Computed values

Pd at the Ge position in hexagonal GeO$_2$ was studied in HSE, where its d$_{NN}$(Pd–O) at q = +3 equals 1.84 Å, its displacement of Pd from the lattice site in charge state +3 equals 1.64 Å, its d$_{NN}$(Pd–O) at q = 0 equals 1.88 Å, its displacement of Pd from the lattice site in charge state 0 equals 0.15 Å, its d$_{NN}$(Pd–O) at q = -1 equals 1.93 Å and its displacement of Pd from the lattice site in charge state -1 equals 0.53 Å.